{"formula": "ordered Ga0.8Al0.2As0.2Sb0.8", "sg": "Cm", "xc": "PBEsol", "volume [A^3/atom]": 27.4}
{"formula": "KHClI", "sg": "Pm, no. 6", "case": "substitutional rubidium impurity at the potassium site, 1/8 substitution", "xc": "DD-PBE0", "calculated max. energy gap near EF [eV]": 6.815, "calculated energy separation between the highest filled and lowest empty states [eV]": 6.815}
{"formula": "SbS2", "sg": "C2/m", "case": "two-dimensional structure, 1 layer", "xc": "rVV10", "ionisation energy [eV]": 4.90}
{"formula": "In2La3Ba", "sg": "Pmc2_1", "case": "Pb_In defect (10-fold site), 1 in 8", "xc": "WC", "DOS within ~0.4 eV of EF [states/eV per atom]": 1.129}
{"formula": "GaHf4AsN2(11-20) slab", "sg": "P-6m2", "case": "8.2 Å film", "xc": "LDA", "DOS within ~0.2 eV of EF [states/eV per atom]": 0.500}
{"formula": "Co4Ir", "sg": "I4/mmm", "xc": "PBEsol", "elastic stiffness c13 [GPa]": 187.8, "elastic stiffness c33 [GPa]": 305.5, "elastic stiffness c44 [GPa]": 187.6, "largest local spin magnetic moment μ_spin [μB]": 1.692, "Voigt-Reuss-Hill Poisson ratio ν_VRH": 0.266, "aggregate compressional wave velocity VP [km/s]": 5.783}
{"formula": "AlIn2As3(100) slab", "sg": "C2", "case": "18.9 Å film", "xc": "HSE06", "mean nearest-neighbor separation [Å]": 2.517, "geometric slab thickness excluding atomic radii [Å]": 17.44, "separation of the closest pair of atoms [Å]": 2.427}
{"formula": "ScInMnSe3", "sg": "Cmcm", "case": "(110) surface, 7.4 Å film", "xc": "r²SCAN", "remark": "not the ground state", "electron affinity χ [eV]": 4.47}